{"compound": "C15b Ni5Hf", "method": "r²SCAN", "lowest optical phonon at the zone centre (negative if imaginary) [cm⁻¹]": 105.8}
{"compound": "ZrMo2SiC4", "space_group": "P3m1", "system": "+1% biaxial strain in the (10-10) plane", "method": "r²SCAN", "lowest optical phonon at the zone centre (negative if imaginary) [cm⁻¹]": 83.85}
{"compound": "ordered GaTe0.5S0.5", "space_group": "P63mc, hexagonal", "system": "+1.6% biaxial strain parallel to (0001)", "method": "rVV10", "lowest optical phonon at the zone centre (negative if imaginary) [cm⁻¹]": 17.13}
{"compound": "AuCuLu2", "space_group": "Fm-3m, cubic", "method": "PBEsol", "lowest optical phonon at the zone centre (negative if imaginary) [cm⁻¹]": 66.60}